Within harmonic transition-state theory on optB88-vdW//rev-vdW-DF2, the reaction CO* → C* + O* on Si-terminated tetragonal WSi2(112) precovered with 14.5 Si per nm² (slab cell with a surface area of 1.24 nm²) (remark: the same calculation in rev-vdW-DF2 missed its lab check on clean surfaces' barriers; the surface itself rearranges; the layer rearranges into a lower form than its reference; an adsorbed state may be short-lived; the search may have missed a lower arrangement of the layer) is found to have a lg(k_rev/s⁻¹) at 300 °C, site-normalised, unit coverages of -10.0.
Within RPBE on r2SCAN geometries, Ge migration by the vacancy mechanism in NbN (space group P-6m2) (on Nb's site, paired with a vacancy of Nb) (remark: the same calculation in r2SCAN missed its lab check) is found to have an activation energy of diffusion at a fixed vacancy concentration of 2.00 eV.